Computed values

PbSnI<sub>6</sub> [P-3m1]
functional: GLLB-SC
theoretical excess of the least direct gap over the band gap in GLLB-SC: 0.01 eV

oxammite ((NH<sub>4</sub>)<sub>2</sub>C<sub>2</sub>O<sub>4</sub>·H<sub>2</sub>O)
functional: GLLB-SC
theoretical excess of the least direct gap over the band gap in GLLB-SC: 0.00 eV

SrBi<sub>2</sub>O<sub>6</sub> [P-31m]
functional: GLLB-SC
theoretical excess of the least direct gap over the band gap in GLLB-SC: 0.10 eV

scheelite-type PbWO4 [I41/a]
functional: GLLB-SC
theoretical excess of the least direct gap over the band gap in GLLB-SC: 0.11 eV